First-principles data

[DFT-PBEsol] trigonal Cd₃SSeTe (P3m1, no. 156): ΔEf = -0.49 eV atom⁻¹
[DFT-PBEsol] rhombohedral Sr₂CaGa₃Sn₃H₃ (R3, no. 146), on the lattice of Sr2CaGa3Ge3H3 (remark: without LO-TO splitting): highest optical phonon frequency at Γ = 1267 cm⁻¹